Computed values

* a-In–Ga–Zn–O with cation ratio In:Ga:Zn = 1:2:1, Ga atom (bonded to 4 O; 3.75 Å from the defect) at an O vacancy (charge 0; the missing O was bonded to 2 Ga and 2 Zn; nearest metals Ga at 1.3 Å, Zn at 1.8 Å, Zn at 2.0 Å, Ga at 2.4 Å and Ga at 3.2 Å): HSE06 on r2SCAN geometries (remark: such values missed their lab check; a learned potential made the glass; includes a lasting rearrangement of the glass) quadrupole coupling C_Q of ⁷¹Ga 17.4 MHz
* amorphous Ga-Zn oxide (Ga:Zn = 1:1), Ga atom (bonded to 5 O at 1.89 to 2.10 Å), defect-free, quenched sample 4: LAK on r2SCAN geometries (remark: such values missed their lab check; a learned potential made the glass) quadrupole coupling C_Q of ⁷¹Ga -20.3 MHz
* amorphous indium gallium oxide with an atomic In:Ga ratio of 1:5, Ga atom (bonded to 5 O at 1.86 to 2.20 Å), quenched, defect-free, sample ID 4: r2SCAN with semicore states (remark: such values missed their lab check; a learned potential made the glass) quadrupole coupling C_Q of ⁷¹Ga -29.1 MHz
* a-In–Ga–Zn–O with cation ratio In:Ga:Zn = 3:2:1, Ga atom (bonded to 5 O at 1.90 to 1.99 Å), quenched, defect-free, sample ID 8: r2SCAN with semicore states (remark: such values missed their lab check; a learned potential made the glass) quadrupole coupling C_Q of ⁷¹Ga 23.1 MHz